Computed values

Q: What does r2SCAN with independent particles and G0W0's gap, at 230 nm give for thortveitite-type Ca2As2O7 (C2/m)?
A: The birefringence at 230 nm, if that lies below the direct gap is 0.018 and the refractive index at 230 nm, if that lies below the direct gap is 1.74.

Task: estimate the r2SCAN with independent particles and G0W0's gap, at 230 nm result for hexagonal CaAl2O4.
Answer: birefringence at 230 nm, if that lies below the direct gap 0.009 and refractive index at 230 nm, if that lies below the direct gap 1.67